First-principles data

Cu6NiRh (#123) by DFT (r2SCAN) -> density of states within about 0.2 eV of the Fermi level 0.703 states/eV per atom
TaSbRh6 (P4/mmm), -1.2% uniaxial strain along [110] by rMS-RPBEl -> density of states within about 0.2 eV of the Fermi level 0.540 states/eV per atom
Ag3RuSc4 (#123) by DFT (r2SCAN) -> density of states within about 0.2 eV of the Fermi level 0.678 states/eV per atom, shear modulus (Hill average) 38.08 GPa, Young's modulus (Hill average) 101.3 GPa, elastic constant C11 158.7 GPa, elastic constant C12 66.83 GPa, elastic constant C13 82.14 GPa
Fe2O3Pr2Se2 (#139), under biaxial strain of +1.5% in the (001) plane by DFT (PBEsol) (remark: doubtful) -> density of states within about 0.2 eV of the Fermi level 2.119 states/eV per atom
Ge2PtZr (#129), 2 GPa by DFT (r2SCAN) -> density of states within about 0.2 eV of the Fermi level 0.461 states/eV per atom
MoPd (#51) by DFT (r2SCAN) -> density of states within about 0.2 eV of the Fermi level 0.759 states/eV per atom, mean Fermi velocity 3.861 10⁵ m/s
Al4FeIr2 (#139), in the unit cell of FeCo2Al4 by r2SCAN-L -> density of states within about 0.2 eV of the Fermi level 0.235 states/eV per atom, largest spin moment on one atom 0.003 μB
Ag6AlTi (#25) by DFT (PBEsol) -> density of states within about 0.2 eV of the Fermi level 0.488 states/eV per atom, spin polarisation near the Fermi level 9.19 %, largest spin moment on one atom 0.347 μB
CInNi2Ru (#123) by AM05 -> density of states within about 0.2 eV of the Fermi level 0.512 states/eV per atom
BaCrS2 (#129), under biaxial strain of -1.5% in the (001) plane by DFT (PBEsol) -> density of states within about 0.2 eV of the Fermi level 0.169 states/eV per atom, spin polarisation near the Fermi level 35.53 %, largest spin moment on one atom 3.310 μB, magnetocrystalline anisotropy (positive for an easy axis) 0.064 meV/atom, magnetocrystalline anisotropy per volume (positive for an easy axis) 0.459 MJ/m³, orbital moment of the most magnetic element -0.021 μB
ordered Hf0.5Zr0.5IrCoPb (#115) by PBEsol+SOC -> density of states within about 0.2 eV of the Fermi level 0.635 states/eV per atom, largest spin moment on one atom 0.883 μB, largest orbital moment on one atom, in size 0.044 μB
Mg3Ni2PdGa3 (P-6) by hybrid DFT (HSE06) -> density of states within about 0.2 eV of the Fermi level 0.257 states/eV per atom
AgCo2Zr2 (#71) by DFT (PBEsol) -> density of states within about 0.2 eV of the Fermi level 0.914 states/eV per atom
Ta3W2Nb3 (Imm2), at 4 GPa by DFT (r2SCAN) -> density of states within about 0.2 eV of the Fermi level 1.010 states/eV per atom
Co2IrRhTa4 (#38) by hybrid DFT (HSE06) -> density of states within about 0.2 eV of the Fermi level 0.588 states/eV per atom
La2N2Te2Ti (#139), in the unit cell of La2TiN2Se2 by DFT (r2SCAN) -> density of states within about 0.2 eV of the Fermi level 0.041 states/eV per atom
beta-W-type InNb3 by LAK -> density of states within about 0.2 eV of the Fermi level 1.439 states/eV per atom
PbPtU (#189) by DFT (PBEsol) -> density of states within about 0.2 eV of the Fermi level 2.576 states/eV per atom, spin polarisation near the Fermi level 82.03 %, largest spin moment on one atom 2.293 μB
YHg2Al2 (I4/mmm), on the lattice of YAu2Al2 by hybrid DFT (HSE06) -> density of states within about 0.2 eV of the Fermi level 0.205 states/eV per atom
Ag3Cu4 (#139), under biaxial strain of -1% in the (001) plane by MVS -> density of states within about 0.2 eV of the Fermi level 0.287 states/eV per atom
Zr4MnPd3 (P4/mmm) by BEEF-vdW -> density of states within about 0.2 eV of the Fermi level 0.942 states/eV per atom
Ag2Ni2W (#12), under biaxial strain of -3% in the (001) plane by DFT (PBEsol) -> density of states within about 0.2 eV of the Fermi level 0.380 states/eV per atom, energy relative to the unstrained cell 13.22 meV/atom, mean in-plane stress, positive in tension -3.803 GPa
AgAu2Sb (#123), in the unit cell of Pd2AgSb by MS0 -> density of states within about 0.2 eV of the Fermi level 0.286 states/eV per atom, mean Fermi velocity 10.38 10⁵ m/s
Rh2Cd3 (P-3m1) by vdW-DF-cx -> density of states within about 0.2 eV of the Fermi level 0.400 states/eV per atom